At the ωB97M-V/C-PCM//B3LYP-D4 level, H₃PO₄-induced splitting of Si(OH)F₂-OSiH₃ (SiO₂ model cluster) at its Si–O bond under aqueous conditions (1 further explicit water, etchant at 1 mol/L, associative path) (remark: this method missed its lab check) shows a Gibbs free energy of activation ΔG‡ at 25 °C for the greatest climb from the reactants or any previously reached minimum of 59.9 kJ/mol and a log10 of the reaction rate per bond in 1/s from the Eyring equation at 25 °C with 1 M etchant of 2.3.
At the TASK on r2SCAN geometries level, Ge-substituted cubic BN (F-43m) ([Ge] = 2.7×10²¹ cm⁻³, 3.12% of N sites) (periodic array of neutral dopants, at the undoped r2SCAN lattice, site symmetry 3m, no spin-orbit coupling) (remark: not checked against measurements; another form is close in energy, and other methods may prefer it) shows a calculated centroid of the majority-spin Ge p-derived in-gap level, measured from the valence band maximum of 1.95 eV, a calculated lowest energy of the majority-spin Ge p-like state in the forbidden gap, measured from the valence-band maximum of 1.53 eV, a calculated top of the majority-spin Ge p level in the gap above the valence band edge of 2.25 eV, a fractional occupation of the in-gap Ge p level in the majority spin channel of 100 % and a percentage of the majority-spin Ge p in-gap level residing on the Ge atom of 34 %.
At the r2SCAN ΔSCF on r2SCAN+rVV10 geometries level, a surface Al atom (bonded to 4 O, and to O of the adsorbate; 1.7 Å below the adsorbate-free surface's top heavy atom) beside intact adsorbed Hf(OtBu)4 on amorphous Al₂O₃ with 7.2 OH groups/nm² (coverage 0.45 per nm²) (remark: its lab check passed, but had no case like this; one small patch, and a learned potential made the glass; the surface is metastable, as it has a lower form; partly dissociated, with a bond stretched by over 18%; a bond of the surface opens) shows an aluminum 2p3/2 core-electron binding energy shift (ΔCEBE) from the same level in the substrate of 0.41 eV, an initial-state contribution to the Al 2p3/2 core-level shift relative to the substrate peak of 0.38 eV and a final-state contribution to the Al 2p3/2 core-level shift relative to the substrate peak of 0.03 eV.
According to HSE06 + one-dimensional multiphonon theory, Nb on Hf's site next to Si on Hf's site in monoclinic HfO2 (P21/c) (net spin 1 μB at charge 0 and 2 μB at charge -1, in a metastable form at charge -1) (remark: such values missed their lab check badly, and real capture can be far faster) has a direct NMP electron capture cross section, 300 K, charge state 0 of 7e-15 cm², a direct NMP electron capture cross section, 150 K, charge state 0 of 1.1e-14 cm², a direct NMP electron capture cross section, 450 K, charge state 0 of 5.2e-15 cm², an electron capture coefficient C_n at room temperature by direct multiphonon capture, initial charge state 0 of 6.6e-08 cm³/s and an E_a of the electron capture cross section around 300 K, defect initially in charge state 0 of -0.02 eV.
At the HISS level, Hf incorporated on the Ga sublattice next to a Ga monovacancy in β-gallium oxide (on the Ga site with 4 O neighbours at a mean 1.84 Å and the Ga site with 4 O neighbours at a mean 1.84 Å, net spin 1 μB at charge -1 and 0 μB at charge -2, in a metastable form at charge -1) (remark: it has rearranged away from the named sites; one charge is never the lowest (negative U); the host also self-traps holes; such values missed their lab check) shows a vertical emission energy for radiative hole capture at charge state -2 of 0.70 eV and a vertical absorption energy for exciting a valence band electron to the defect at charge -1 of 3.65 eV.
At the PBEsol ΔSCF on r2SCAN+rVV10 geometries level, a surface O atom (bonded to Si, and to Sb of the adsorbate; 0.3 Å below the adsorbate-free surface's top heavy atom; one of 2 alike) beside the adsorbed product of the step O-H* + O-Sb(OEt)2* → (O)2Sb(OEt)* + EtOH (earlier: Sb(OEt)3 binds at O-H and loses OEt as EtOH) on amorphous SiO₂ with 4.1 OH groups/nm² (coverage 0.69 per nm²) (remark: its lab check passed, but had no case like this; one small patch, and a learned potential made the glass; the surface is metastable, as it has a lower form; the product may have lower forms; less sure, as electrons probably drifted into a level that the hole pulls down) shows an O 1s core ionization energy (relative to the vacuum level of the surface with no adsorbate, calibrated using one experimental peak) of 537.19 eV and an oxygen 1s core-electron binding energy shift (ΔCEBE) from the same level in the substrate of -0.98 eV.
According to r2SCAN with half a core hole, an O atom (neighbours Zn at 1.95 Å (which has 4 O), Zn at 1.96 Å (4 O), Zn at 2.06 Å (4 O), Zn at 2.10 Å (4 O)) in a-InZnO (In:Zn = 1:5) (defect-free, quenched sample 2, 1 eV broadening, energy scale calibrated to ZnO's measured peak) (remark: not checked against measurements; a learned potential made the glass) has a peak absorption cross section at the oxygen K edge (1st peak out of 3) of 1.16 Mb, an O K-edge absorption cross section at the 2nd of 3 peaks of 1.28 Mb and an O K-edge XANES peak cross-section (peak 3 of 3) of 0.52 Mb.
According to r2SCAN molecular dynamics, the recoil ejection of GeH from the surface of Si₀.₅Ge₀.₅(100):OH,H with OH at the Si and H at the Ge of each dimer, alternating sides of the row (kick along the outward normal to the group GeH as a whole, which has 1 Ge-Ge and 2 Ge-Si bonds to the surface and whose Ge lies 2.12 Å below the highest atom, 1.22 nm² cell at 0 K, one trajectory after a recoil of 8.166 eV, the departing fragment being the kicked atoms with any ligands that hung on them, less any that have broken away) has an upward displacement of the departing fragment at t = 11.8 fs of 0.53 Å, an upward displacement of the departing fragment at t = 23.8 fs of 1.02 Å, an upward displacement of the departing fragment at t = 38.8 fs of 1.52 Å, an upward displacement of the departing fragment at t = 57.32 fs of 2.00 Å, an upward displacement of the departing fragment at t = 82.86 fs of 2.52 Å and an upward displacement of the departing fragment at t = 112.17 fs of 3.02 Å.
According to DD-PBE0 on HSE06 geometries, the Mg interstitial in c-silicon (charge +1, spin 1/2, about Td symmetry, nucleus: Si with 4 Si at 2.36 Å, 7.09 Å from the atom with the most spin, mean of 4 alike) (remark: probably depends on the cell's size; sensitive to the k-mesh) has a ∫(ρ↑ − ρ↓) dV over the atom's Voronoi cell of 0.002 electrons.
At the ωB97M-V/SMD//B3LYP-D4 level, the aqueous cleavage of the In-O bond of In(OH)2(H2O)-OSn(OH)3 (a cluster model of an oxide of In, Ga, Zn or Sn, such as IGZO or ITO) by F⁻ (3 further explicit waters, etchant at 1 mol/L, a path on which the metal first binds the new group) (remark: this method missed its lab check; includes the metal's uptake of water; the metal may hold too few waters; forms with a further bridge, which can be much lower, were left out) shows a Gibbs free energy change at 25 °C from the separated reactants to transition state 1 (In-F bond-forming step) of -63.0 kJ/mol and a relative Gibbs energy ΔG of the intermediate (bond uncleaved, incoming non-water group bound to the metal, 25 °C, separated reactants as zero) of -105.5 kJ/mol.
According to rev-vdW-DF2, SiBrN(CH₃)₂* dissociation into SiN(CH₃)₂* and Br* on the Si-terminated C49-TiSi₂(021) surface (a < c < b) (remark: this method missed its lab check) has a forward barrier E_a,fwd, referenced to the adsorbed reactant of 0.48 eV.
According to r2SCAN+rVV10, a single Fe adatom on the Ru(101̄0) surface (remark: this method missed its lab check on barriers; the search for paths was incomplete; the slab's magnetism may be an artefact) has an E_d (hopping, second easiest direction) of 1.213 eV.
At the DD-PBE0 on HSE06 geometries level, Hf incorporated on the La sublattice next to N incorporated on the O sublattice in hexagonal lanthanum oxide (P3̄m1, trigonal) (charge +1, spin 1/2, on the O site with 6 La at a mean 2.73 Å, about C1 symmetry, nucleus: Hf with 5 O at 2.04 to 2.19 Å and 1 N at 2.32 Å, part of the defect, 2.32 Å from the atom with the most spin) (remark: this charge is never the stable one; the isotropic part lacks core polarization) shows an A_iso(¹⁷⁷Hf) of -17.9 MHz and a ¹⁷⁷Hf anisotropic hyperfine parameter b (A∥ = a + 2b) of 0.39 MHz.
According to r2SCAN+rVV10, free-standing rs-AlN(110) (bulk space group Fm-3m, thickness of 10 cation layers) (2×2 cell, with 2 HF taken up on each face per 46 Å² cell) (remark: not checked against measurements) has a cation interlayer distance d_1,2, counted from the surface and averaged over the two sides of the slab of 1.276 Å, a cation interlayer distance d_2,3, counted from the surface and averaged over the two sides of the slab of 1.507 Å, a cation interlayer distance d_3,4, counted from the surface and averaged over the two sides of the slab of 1.389 Å, a cation interlayer distance d_4,5, counted from the surface and averaged over the two sides of the slab of 1.446 Å and a cation interlayer distance d_5,6, counted from the surface and averaged over the two sides of the slab of 1.409 Å.
According to r2SCAN+rVV10, the reaction HCl(g) → Cl(surface) + 1/2 H2(g) on initially unpassivated rhodium (111) surface with chlorine adsorbed to an areal density of 16.1 atoms/nm² (0.75 nm² cell) (remark: this method missed its lab check; a rebuilt layer, which a real surface needn't reach; r2SCAN+rVV10's magnetism here may be an artefact) has a ΔE_r averaged over coverage from 0 to this value of -0.44 eV.
At the DD-PBE0 level, O vacancy in amorphous In–Sn–O with a cation ratio In:Sn of 1:1 (remark: a learned potential made the glass; leaves out levels buried in the valence band; some of its traps are shallow in r2SCAN, and may ionise in a larger cell) shows a σ(occupied KS defect level) over sites, q = 0 of 0.31 eV.
At the DD-PBE0 on HSE06 geometries level, Cl incorporated on the O sublattice next to Ge incorporated on the Zr sublattice in monoclinic zirconia (P2₁/c, monoclinic) (charge 0, spin 1/2, on the O site with 3 Zr at a mean 2.09 Å, about C1 symmetry, nucleus: Zr with 6 O at 2.05 to 2.24 Å and 1 Cl at 2.44 Å, 4.57 Å from the atom with the most spin) (remark: this charge is never the stable one) shows a C_Q(⁹¹Zr) of -14.7 MHz and a ∫(ρ↑ − ρ↓) dV over the atom's Voronoi cell of 0.024 electrons.
At the PW6B95-D3(BJ)//ωB97X-D3(BJ) level, the gas-phase TaH₂(CH₃O)₃ + SiH₄ ligand-exchange product complex before dissociation into TaH₃(CH₃O)₂ and SiH₃OCH₃ (singlet) (remark: not checked against measurements) shows a relative enthalpy ΔH at 298 K (isolated reactants taken as zero) of 18.4 kJ/mol.
At the r2SCAN+rVV10 level, an O atom (in C4H10AlO; bonded to C and Al, and to Ge of the surface) of the adsorbed product of the step AlMe2(OiPr) → AlMe(OiPr)* + Me* on p(2×2) asymmetric-dimer reconstruction of clean Ge(100) (coverage 0.78 per nm²) (remark: the product may have lower forms) shows an internuclear distance of the oxygen-carbon bond of 1.46 Å, an internuclear distance of the oxygen-aluminum bond of 1.80 Å, an adsorbate–substrate bond distance d(O–Ge) of 2.03 Å and a height relative to the topmost heavy atom of the surface before adsorption of 1.1 Å.
According to HSE06 ΔSCF, an N atom (bonded to 1 H at 1.00 Å and 2 Si at 1.67 to 1.73 Å; bonded to the added H; 3.9 Å into the amorphous Si3N4 from the interface at the N face (000-1) of Al0.25Ga0.75N) at interstitial H (charge +1; 4.7 Å into the amorphous Si3N4 from the interface at the N face (000-1) of Al0.25Ga0.75N) in a stack of Si3N4 on the polar faces of Al0.25Ga0.75N (remark: atoms' shifts narrowly missed their lab check; one small model of the interface; includes this model's interface dipole) has a shift in the nitrogen 1s core-electron binding energy from its mean inside the pristine Al₀.₂₅Ga₀.₇₅N of 0.40 eV.
According to ωB97X-D3(BJ), the transition state of the gas-phase oxidative addition Co(CO)2(NO) + HBr → CoHBr(CO)2(NO) (singlet path) (remark: spin-contaminated) has a modulus of the imaginary frequency ω‡ of 572 cm-1, an overall charge on the first reactant's atoms by Hirshfeld (stockholder) partitioning of 0.14 e and an absolute net spin population of the first-reactant fragment of 0.06.